DFT results

PBEsol gives InGaO3 (R3c) (-3% biaxial strain in the (0001) plane) a (0001) out-of-plane strain of 2.841 %.